Calculated properties

At the PBE level, Be5W2N6 (space group P3m1, trigonal) shows a formation energy of -0.9 eV/atom. According to r²SCAN+rVV10, RbTlPbS2 (space group P2_1/m, monoclinic) has a volume of 31 Å³/atom.